Nb5C4N (R-3m)
functional: PET-OMat-S (machine-learned potential)
energy of formation: -0.61 eV/atom